First-principles data

WC run on orthorhombic Ag3 Br6 Rb1 (space group Cmmm) finished: mean density of states in a window of roughly ±0.2 eV centred on EF = 0.395 states/eV per atom
DFT (PBEsol) run on trigonal Ag1 Al1 Co1 (space group P3m1) (remark: without LO-TO splitting) finished: highest-frequency Γ mode without LO–TO splitting = 335 cm-1
GW (G₀W₀@r2SCAN) run on C6H9FO4 (space group P212121), at 4 GPa finished: calculated bandgap = 7.68 eV
r2SCAN meta-GGA run on rhombohedral O3 Sb1 Ti1 (space group R3m) finished: maximum local spin moment = 0.849 μ_B
DFT (PBEsol) run on tetragonal Cr1 O6 Te1 (space group P4/mmm) finished: formation energy per atom = -0.99 eV per atom
PET-OMat-S (machine-learned potential) run on tetragonal Ag2 Cu5 (space group I4/mmm) finished: formation energy per atom = 0.05 eV per atom
r2SCAN meta-GGA run on tetragonal Cu2 Hf1 Mn1 S4 (space group I-42m), biaxially strained by -1% in the (010) plane finished: cell volume per atom = 20.0 Å3/atom
HSE06 hybrid DFT run on trigonal ordered Cd0.25Hg0.75S0.625Se0.375 (space group P3m1) finished: calculated bandgap = 0.28 eV
r2SCAN meta-GGA run on rhombohedral Bi1 La1 Sb1 Y1 (space group R3m) finished: mean density of states in a window of roughly ±0.2 eV centred on EF = 0.106 states/eV per atom
r2SCAN meta-GGA run on Pb3SnS4 (space group Cmmm), at 4.5 GPa finished: unit cell dimension a = 8.210 angstrom, b-axis length = 11.60 angstrom, lattice constant c = 4.100 angstrom, density = 7.387 g/cm³, mean nearest-neighbor separation = 2.881 angstrom, distance from sulfur to the closest atom in its first coordination shell = 2.861 angstrom
r2SCAN meta-GGA run on orthorhombic B1 C1 Zr2 (space group Cmcm) finished: formation energy per atom = -0.92 eV per atom
N12-SX run on monoclinic Ge5 P6 Sn1 Sr3 (space group Cm) finished: calculated bandgap = 0.26 eV
DFT-LDA run on monoclinic Al3 S4 (space group C2/m) finished: cell volume per atom = 16.9 Å3/atom
PET-OMat-S (machine-learned potential) run on cubic Fe1 W3 (space group Fm-3m) finished: formation energy per atom = 0.22 eV per atom
r2SCAN meta-GGA run on RaSnCl6 (space group R-3) finished: calculated bandgap = 3.21 eV
HSE06 hybrid DFT run on rhombohedral Ag1 Al4 Ir1 Ni2 (space group R-3m) finished: mean density of states in a window of roughly ±0.2 eV centred on EF = 0.241 states/eV per atom
r2SCAN+rVV10 run on monoclinic Re1 S10 Ta4 (space group Cm) finished: cell volume per atom = 19.0 Å3/atom
PET-OMat-S (machine-learned potential) run on tetragonal Fe5 Si1 Zn4 (space group P4/mmm) finished: formation energy per atom = -0.06 eV per atom
DFT (PBEsol) run on tetragonal Ag1 Cd1 Cu1 Se4 Si1 (space group I-4) finished: calculated smallest direct gap = 0.248 eV
DFT (PBEsol) run on orthorhombic Sb2 Sc3 Se1 (space group Immm) finished: θD^el = 328.1 K
SOGGA run on ilmenite-type ZnSiO3 (space group R-3), +3.6% uniaxial deformation along [0001], cell otherwise fixed finished: electron band mass = 0.32 m_0
rMS-RPBEl run on purple plague (AuAl2) (space group Fm-3m), shear strain of +4.5% between the [001] and [110] directions finished: reflectivity R(λ = 589 nm) = 22.61 %, real refractive index (589 nm) = 1.897, 589 nm extinction coefficient = 1.188, real refractive index (193 nm) = 0.802, 193 nm extinction coefficient = 1.930
DFT (PBEsol) run on tetragonal Er1 Pt4 Si3 Sr2 (space group P-4m2), biaxially strained by -2% in the (001) plane finished: net magnetization = 0.27 μB per atom
r2SCAN+SOC run on BaIn6Al2 (space group P4/mmm) finished: cell volume per atom = 26.6 Å3/atom